Calculations on a free-standing (100) slab, 1.28 nm thick, of NiSi (Pnma, no. 62) (conduction along [001] at 300 K, slab of 20 atomic layers cleaved to leave Si 0.87 Å above the underlying Ni plane on each face, ordered array of 5.4 H adatoms per nm² on the upper face) with RPBE on rescaled r2SCAN geometries (remark: not checked against measurements) yield a width-normalized ballistic conductance at ΔE_F = -0.2 eV of 4.98 G₀/nm, a width-normalized ballistic conductance at ΔE_F = -0.1 eV of 5.04 G₀/nm, a width-normalized ballistic conductance at ΔE_F = +0.1 eV of 5.07 G₀/nm and a width-normalized ballistic conductance at ΔE_F = +0.2 eV of 6.31 G₀/nm.

With PBEsol on rescaled r2SCAN geometries, we obtain for a free-standing (101) slab, 1.26 nm thick, of Ru2Al3 (I4/mmm, no. 139) ([1-1-1] transport at 300 K, 21-atomic-layer slab with two Al-terminated surfaces, each cleaved 0.58 Å above the underlying Al layer) (remark: not checked against measurements) a width-normalised Sharvin conductance G_Sh/W of 5.27 G₀/nm, a ballistic conductance per unit cross-sectional area of 0.324 ×10¹⁵ S/m², a ballistic G/A as a fraction of the bulk value of 0.977 and a conductivity relative to bulk at the same constant relaxation time of 0.751.

Calculations on a free-standing (10-10) slab, 1.94 nm thick, of Al3Ir (P63/mmc, no. 194) (conduction along [0001] at 300 K, 16 layers of atoms, each face ending in aluminum) with PBEsol on rescaled r2SCAN geometries (remark: not checked against measurements; partly reconstructed from the ideal cut) yield a width-normalised Sharvin conductance G_Sh/W of 4.82 G₀/nm, a ballistic conductance per unit cross-sectional area of 0.192 ×10¹⁵ S/m², a ballistic G/A as a fraction of the bulk value of 0.491 and a conductivity relative to bulk at the same constant relaxation time of 0.348.

With PBEsol on rescaled r2SCAN geometries, we obtain for a free-standing (110) slab, 1.21 nm thick, of Rh (Fm-3m, no. 225) (slab of 9 atomic layers, ordered H adlayer (9.8 atoms/nm²) on the top surface, 300 K, transport along [1-10]) (remark: not checked against measurements; functionals differ widely on its moments) a width-normalized ballistic conductance at ΔE_F = -0.2 eV of 24.8 G₀/nm, a width-normalized ballistic conductance at ΔE_F = -0.1 eV of 24.2 G₀/nm, a width-normalized ballistic conductance at ΔE_F = +0.1 eV of 24.4 G₀/nm and a width-normalized ballistic conductance at ΔE_F = +0.2 eV of 27.3 G₀/nm.

With PBEsol + non-self-consistent spin-orbit coupling on rescaled r2SCAN geometries, we obtain for a free-standing (0001) slab, 3.03 nm thick, of TaN (P-6m2, no. 187) (conduction along [11-20] at 300 K, 21 layers of atoms, each face ending in tantalum) (remark: not checked against measurements; functionals differ widely on its moments) a width-normalised Sharvin conductance G_Sh/W of 8.68 G₀/nm, a ballistic conductance per unit cross-sectional area of 0.223 ×10¹⁵ S/m², a ballistic G/A as a fraction of the bulk value of 11.7 and a conductivity relative to bulk at the same constant relaxation time of 11.3.